Computed values

r²SCAN+rVV10 gives Ba₂CdF₆ (space group Immm) an electron band mass of 0.57 m_e.
DFT-PBEsol gives PdCu₂Sn₂ (space group P-6m2) an incompressibility of 111 GPa.
DFT-PBEsol gives α-ZnCl₂ an average ε∞ of 2.989, a n∞ (orientational average) of 1.729 and a birefringence (ne − no) of 0.031. In the lab, it shows a refractive index of 1.687 (α, at 589 nm, lower of two principal indices).
DFT (r2SCAN) predicts that LaSi₂NbO₈ (space group I-4m2) has a calculated minimum direct band gap of 2.741 eV.
vdW-DF-cx gives LaAs2O4Br (space group P4/mmm) (remark: doubtful: the gap is so narrow that the bands may be inverted) a directionally averaged hole effective mass (harmonic mean) of 0.972 m_e.
DFT-PBEsol predicts that Sc₃Zn (space group I4/mmm) (remark: doubtful: the cell is unstable against strain in DFT) has an elastic stiffness coefficient c11 of 51.72 GPa, an elastic stiffness coefficient c12 of 82.65 GPa, an elastic stiffness coefficient c13 of 50.89 GPa, an elastic stiffness coefficient c33 of 76.84 GPa and an elastic stiffness coefficient c44 of 36.40 GPa.
MACE-MPA-0 (machine-learned potential) gives SrCaIn₄O₈ (space group F-43m) a polycrystalline P-wave velocity of 5.337 km/s, an aggregate shear-wave velocity VS of 2.482 km/s and a θD from elastic constants of 334.7 K.
hybrid DFT (HSE06) gives Na₂PbHgCl₆ (space group R3) (+1.5% [1-100] uniaxial strain) a calculated minimum direct band gap of 3.760 eV.
r²SCAN+rVV10 gives SnPb₂GeSe₈ (space group P2/m) a volume of 27.2 Å^3/atom.
DFT (LDA) predicts that Na₂PdS₂ (space group Cmc2₁) has a directionally averaged hole effective mass (harmonic mean) of 1.617 m_e.
DFT (r2SCAN) gives CaIn₂P₂ (space group R-3m) a heat of formation of -0.77 eV atom⁻¹.
DFT (LDA) gives SnGeTi₂O₆ (space group Pm) a directionally averaged hole effective mass (harmonic mean) of 1.835 m_e.
DFT (r2SCAN) predicts that Ti₃N (space group R-3c) has a volume of 13.8 Å^3/atom.
DFT (r2SCAN) predicts that BaCaCuAl (space group R3m) (in the BaCaCuGa lattice) has an electronic density of states near the Fermi level (within about 0.2 eV) of 0.828 states/eV per atom, an average band velocity magnitude at EF of 3.205 10⁵ m/s, a direction-averaged ωp of 3.025 eV, an intraband plasma frequency ωp (E ∥ ab) of 3.158 eV, an intraband plasma frequency ωp (E ∥ c) of 2.740 eV and a direction-averaged resistivity scaling figure of merit (ρ0λ) of 24.28 10⁻¹⁶ Ω m².
r²SCAN+D3(BJ) predicts that LuTiSbO₆ (space group P312) has an εs of 19.8.
rMS-RPBEl gives MgNbCuNi (space group F-43m) (in the MgNbIrNi lattice) an electronic density of states near the Fermi level (within about 0.2 eV) of 0.493 states/eV per atom, an average band velocity magnitude at EF of 2.827 10⁵ m/s and a largest local magnetic moment (spin contribution) of 0.000 Bohr magnetons.
DFT (LDA) gives MgZn2Hg2Te5 (space group Imm2) a directionally averaged hole effective mass (harmonic mean) of 0.118 m_e.
DFT (r2SCAN) predicts that MgCd2ZnSe4 (space group Pm) (at 2 GPa) has a minimum optical phonon frequency ω_min at the Γ point (imaginary modes negative) of 29.29 cm^-1, an average ε∞ of 5.705 and a n∞ (orientational average) of 2.388.
DFT-PBEsol gives LaZnGa (space group P6₃/mmc) a c-axis resistivity–mean free path product of 63.39 10⁻¹⁶ Ω m².
HISS gives Sn₂Cd₃SSe₄ (space group R3m) (remark: doubtful) a calculated bandgap of 0.55 eV.
N12 predicts that SiC₃O₈ (space group C2) (remark: doubtful: it includes the strain energy of another functional's geometry) has a heat of formation of -1.40 eV atom⁻¹.
MACE-MPA-0 (machine-learned potential) predicts that W₄TaN₅ (space group P-6m2) has an incompressibility of 441 GPa.
hybrid DFT (HSE06) predicts that ordered Sn₀.₂₅Si₀.₂₅Ge₀.₅ (space group Fmm2) (+4.5% (010) biaxial strain) has a calculated bandgap of 0.00 eV.
DFT-PBEsol predicts that ordered PtI₀.₅Br₁.₅ (space group P1) (-3% (001) biaxial strain) has a minimum optical phonon frequency ω_min at the Γ point (imaginary modes negative) of 32.65 cm^-1.
MACE-MPA-0+D3(BJ) (machine-learned potential) predicts that KZn₄P₂As (space group P4/mmm) has a heat of formation of -0.24 eV atom⁻¹.
DFT (r2SCAN) gives CaC2-type YC₂ an electronic density of states near the Fermi level (within about 0.2 eV) of 0.246 states/eV per atom and an average band velocity magnitude at EF of 9.535 10⁵ m/s.
revTPSS predicts that Ba₂Al₃Ge (space group P-6m2) (remark: doubtful: it includes the strain energy of another functional's geometry) has a heat of formation of -0.32 eV atom⁻¹.
BEEF-vdW predicts that Ni₂AuAg (space group Fm-3m) has an electronic density of states near the Fermi level (within about 0.2 eV) of 1.488 states/eV per atom, an average band velocity magnitude at EF of 1.753 10⁵ m/s, a spin polarization around the Fermi energy of -60.92 %, a G_VRH of 33.41 GPa, an aggregate Young's modulus Y (VRH) of 92.18 GPa and an elastic stiffness coefficient c11 of 136.3 GPa.
revM11 predicts that Al3NAs2 (space group I-4m2) (+1.5% biaxial strain in the (001) plane) has a calculated minimum direct band gap of 5.883 eV.
DFT (LDA) predicts that ordered InAs₀.₄Sb₀.₆ (space group Imm2) has a volume of 31.2 Å^3/atom.
PET-OMat-S (machine-learned potential) predicts that HgAl₄Sb₄S (space group R3m) has a heat of formation of -0.19 eV atom⁻¹.
DFT-PBEsol gives Al₄PAs₂Sb (space group P-42m) a calculated bandgap of 0.51 eV.